First-principles data

sodalite-type Al6Ca4O13, missing oxygen atom (VO), at (0, 0, 0), Wyckoff 2a / r2SCAN with HSE06 band edges (remark: further charges may be stable) / unpaired-spin count for q = +2 0.00 / unpaired-spin count for q = +1 1 / unpaired-spin count for q = 0 0.00